Calculated properties

* B19 TiAu martensite: LDA (VWN) total magnetic moment per atom 0.22 Bohr magnetons per atom
* Ba4CrCuF12 (space group C2/m): HSE12s total magnetic moment per atom 0.17 Bohr magnetons per atom
* Fe7Co5PtNi (space group P4mm): r2SCAN meta-GGA total magnetic moment per atom 2.24 Bohr magnetons per atom
* FeIr2 (space group P-3m1), collinear up-up-down state: DFT (PBEsol) total magnetic moment per atom 0.17 Bohr magnetons per atom